r2SCAN-D4//ωB97X-D3(BJ) predicts that the ionizing collision of an electron with a free GeCl$_3$Br molecule producing GeCl$_3$ + Br⁺ + 2e (remark: not checked against measurements) has a 0 K thermochemical threshold energy of 14.94 eV.
r2SCAN-D4//ωB97X-D3(BJ) gives the gas-phase electron-impact dissociative ionization GeH$_2$(SiH$_3$) + e⁻ → GeH(SiH$_3$)⁺ (rearranged) + H + 2e⁻ (remark: not checked against measurements) a 0 K thermochemical threshold energy of 10.69 eV.
CCSD(T)//ωB97X-D3(BJ) gives the gas-phase dissociative ionization e⁻ + iPrOH → iPr + OH⁺ + 2 e⁻ (parent molecule: isopropanol) a 0 K thermochemical threshold energy of 16.95 eV.
PBE0-D3(BJ)//ωB97X-D3(BJ) gives gas-phase negative ion formation via e⁻ + NbOBr$_3$ → NbOBr$_2$⁻ + Br (remark: not checked against measurements) a 0 K thermochemical threshold energy of 1.54 eV.
r2SCAN-D4//ωB97X-D3(BJ) predicts that the formation of the IrO$_2$(OH)⁺/OH⁻ ion pair in electron collisions with free IrO$_2$(OH)$_2$ molecules (remark: not checked against measurements) has a 0 K thermochemical threshold energy of 10.32 eV.
PBE0-D3(BJ)//ωB97X-D3(BJ) gives the gas-phase dissociative electron attachment e⁻ + FeBr2 → FeBr + Br⁻ (remark: not checked against measurements; a ground state's spin is unsure) a 0 K thermochemical threshold energy of 0.79 eV.
PBE0-D3(BJ)//ωB97X-D3(BJ) gives the formation of [GaCl$_2$]⁻ together with rearranged [SiH$_3$O]⁺ by electron impact on GaCl$_2$(OSiH$_3$)(g) (remark: not checked against measurements) a 0 K thermochemical threshold energy of 7.50 eV.
r2SCAN-D4//ωB97X-D3(BJ) gives the gas-phase dissociative electron attachment e⁻ + guan → (CH3)2NC(N)NCH(CH3)2 + iPr⁻ (parent molecule: the neutral radical of the N,N'-diisopropyl-2-dimethylamidoguanidinato ligand) (remark: not checked against measurements) a 0 K thermochemical threshold energy of 3.16 eV.
PBE0-D3(BJ)//ωB97X-D3(BJ) gives the gas-phase dissociative ionization e⁻ + AlCl(OMe) → Al(OMe) + Cl⁺ + 2 e⁻ (remark: not checked against measurements) a 0 K thermochemical threshold energy of 16.04 eV.
B2GP-PLYP-D3(BJ)//ωB97X-D3(BJ) gives gas-phase dissociative attachment (e + P(CF$_3$) → CF$_3$ + P⁻) (remark: not checked against measurements) a 0 K thermochemical threshold energy of 1.87 eV.
ωB97M-V//ωB97X-D3(BJ) predicts that gas-phase dissociative attachment (e + Te(SiH$_3$) → SiH$_3$ + Te⁻) (remark: not checked against measurements) has a 0 K thermochemical threshold energy of 0.78 eV.
B2GP-PLYP-D3(BJ)//ωB97X-D3(BJ) predicts that the gas-phase ion-pair formation e⁻ + Et2S2 → CH3CH2S⁺ (rearranged) + CH3CH2S⁻ + e⁻ (parent molecule: diethyl disulfide) (remark: not checked against measurements) has a 0 K thermochemical threshold energy of 8.06 eV.
PBE0-D3(BJ)//ωB97X-D3(BJ) predicts that the gas-phase dissociative ionization e⁻ + tBu-dad → (CH3)2CNCHCHNC(CH3)3 + CH3⁺ + 2 e⁻ (parent molecule: 1,4-di-tert-butyl-1,4-diazabutadiene) has a 0 K thermochemical threshold energy of 12.61 eV.
ωB97M-V//ωB97X-D3(BJ) gives the gas-phase dissociative electron attachment e⁻ + GaMe(OMe)2 → Ga(OMe)2⁻ + CH3 (remark: not checked against measurements) a 0 K thermochemical threshold energy of 1.00 eV.
B2GP-PLYP-D3(BJ)//ωB97X-D3(BJ) predicts that the gas-phase dissociative ionization e⁻ + Ni(CO)3(OH2) → Ni(CO)3 + H2O⁺ + 2 e⁻ (remark: not checked against measurements) has a 0 K thermochemical threshold energy of 12.91 eV.
r2SCAN-D4//ωB97X-D3(BJ) predicts that the reaction SbH$_2$I(g) + e⁻ → SbHI⁺(g) + H⁻(g) + e⁻ (remark: not checked against measurements) has a 0 K thermochemical threshold energy of 10.08 eV.
B2GP-PLYP-D3(BJ)//ωB97X-D3(BJ) predicts that the ionizing collision of an electron with a free GaH$_3$(CO) molecule producing GaH$_2$(CO) + H⁺ + 2e (remark: not checked against measurements) has a 0 K thermochemical threshold energy of 16.73 eV.
ωB97M-V//ωB97X-D3(BJ) gives the gas-phase dissociative ionization e⁻ + SnHMe → SnMe⁺ + H + 2 e⁻ (remark: not checked against measurements) a 0 K thermochemical threshold energy of 9.32 eV.
CCSD(T)//ωB97X-D3(BJ) gives the gas-phase ion-pair formation e⁻ + AlH3(py) → AlH2(py)⁺ + H⁻ + e⁻ (py: pyridine) (remark: not checked against measurements) a 0 K thermochemical threshold energy of 7.93 eV.
CCSD(T)//ωB97X-D3(BJ) predicts that the gas-phase dissociative ionization e⁻ + GaHI → GaI + H⁺ + 2 e⁻ (remark: not checked against measurements) has a 0 K thermochemical threshold energy of 14.63 eV.
CCSD(T)//ωB97X-D3(BJ) predicts that the ionizing collision of an electron with a free GeI$_4$ molecule producing GeI$_3$ + I⁺ + 2e (remark: not checked against measurements) has a 0 K thermochemical threshold energy of 12.51 eV.
CCSD(T)//ωB97X-D3(BJ) predicts that the gas-phase dissociative ionization e⁻ + GeMeF → GeMe⁺ + F + 2 e⁻ (remark: not checked against measurements) has a 0 K thermochemical threshold energy of 12.47 eV.
B2GP-PLYP-D3(BJ)//ωB97X-D3(BJ) gives electron-impact ion-pair formation from gas-phase Mo(C6H6)(CO)2 producing Mo(CO)2⁻ and C6H6⁺ (remark: not checked against measurements) a 0 K thermochemical threshold energy of 11.08 eV.
B2GP-PLYP-D3(BJ)//ωB97X-D3(BJ) predicts that the ionizing collision of an electron with a free AuCl(NH$_3$) molecule producing Au(NH$_3$) + Cl⁺ + 2e (remark: not checked against measurements) has a 0 K thermochemical threshold energy of 17.23 eV.
ωB97M-V//ωB97X-D3(BJ) predicts that the gas-phase dissociative ionization e⁻ + GeMe(CF3) → GeMe + CF3⁺ + 2 e⁻ (remark: not checked against measurements) has a 0 K thermochemical threshold energy of 11.77 eV.
CCSD(T)//ωB97X-D3(BJ) predicts that the EI fragmentation Ru(CO)(PH$_3$) + e⁻ → [PH$_3$]⁺ + Ru(CO) + 2e⁻ (gas phase) (remark: not checked against measurements; a ground state's spin is unsure) has a 0 K thermochemical threshold energy of 11.09 eV.
r2SCAN-D4//ωB97X-D3(BJ) gives the gas-phase dissociative electron attachment e⁻ + SnFBr2 → SnBr2 + F⁻ (remark: not checked against measurements) a 0 K thermochemical threshold energy of -0.13 eV.
r2SCAN-D4//ωB97X-D3(BJ) gives the gas-phase electron–ZrCl$_2$(NH$_2$)$_2$ collision process yielding the ZrCl(NH$_2$)$_2$⁺ fragment ion, a neutral Cl atom and 2 free electrons (remark: not checked against measurements) a 0 K thermochemical threshold energy of 11.50 eV.
CCSD(T)//ωB97X-D3(BJ) predicts that the gas-phase ion-pair formation e⁻ + GaH3(thf) → GaH3⁻ + THF⁺ + e⁻ (thf: tetrahydrofuran) (remark: not checked against measurements) has a 0 K thermochemical threshold energy of 9.87 eV.
CCSD(T)//ωB97X-D3(BJ) gives the reaction CF$_3$O(g) + e⁻ → COF$_2$⁺(g) + F⁻(g) + e⁻ (parent molecule: trifluoromethoxy radical) (remark: not checked against measurements) a 0 K thermochemical threshold energy of 10.60 eV.
PBE0-D3(BJ)//ωB97X-D3(BJ) predicts that the gas-phase dissociative ionization e⁻ + MoO2(Me-amd)2 → MoO2(Me-amd)⁺ + Me-amd + 2 e⁻ (Me-amd: N,N'-dimethylacetamidinato) (remark: not checked against measurements) has a 0 K thermochemical threshold energy of 9.98 eV.
B2GP-PLYP-D3(BJ)//ωB97X-D3(BJ) predicts that the gas-phase dissociative electron attachment e⁻ + SeH(NMe2) → SeH + NMe2⁻ (remark: not checked against measurements) has a 0 K thermochemical threshold energy of 1.54 eV.